Computed values

According to DFT-PBEsol, rock-salt SnSe (Fm-3m) (-4.5% uniaxial strain along [111], other dimensions held) has a softest optical mode frequency at q = 0 (negative if unstable) of 60.36 1/cm. According to TASK, trigonal Sr2MgS3 (P-3m1) has a calculated smallest direct gap of 4.671 eV. At the DFT (r2SCAN) level, tetragonal Ba2Cu2CoO2Se2 (I4/mmm) (remark: doubtful: the run may have ended in a false, metastable or unconverged electronic or spin state) shows a lattice parameter a of 4.083 Å, a unit cell dimension c of 19.92 Å, a D_calc of 6.509 g/cm3 and an average nearest-neighbor distance ⟨d_NN⟩ of 2.402 Å. At the HSEsol level, orthorhombic Sr2IrRuFe2Sn4 (C222) shows a magnetic moment of 0.65 μB/atom.